Computed values

Within r²SCAN+rVV10, SiC₂N₆H₁₂F₆ (space group C2/m) is found to have a mean electron mass of 1.00 m_e.
Na3Pb2NbS6 (space group C2/m) was studied in DFT (r2SCAN), where its mean electron mass equals 2.30 m_e.
Within DFT (r2SCAN), CrRb₂Te₃O₁₂ (space group R-3m) is found to have a mean electron mass of 1.80 m_e.
Within r²SCAN+rVV10, Mg3HgTe4 (space group P-43m) is found to have a mean electron mass of 0.18 m_e.
Within r²SCAN+rVV10, CuAg₂Cl₂F (space group Cmc2₁) is found to have a mean electron mass of 0.85 m_e.
Within r²SCAN+U, the rubidium gallium tungsten fluoride Rb₂GaWF₆ (space group Fm-3m) is found to have a mean electron mass of 1.80 m_e.
Within DFT (r2SCAN), BaCs₂P₂O₇ (space group P2₁/c) is found to have a mean electron mass of 0.50 m_e.
Within r²SCAN+rVV10, C₂H₃N (space group P2₁/c) is found to have a mean electron mass of 2.10 m_e.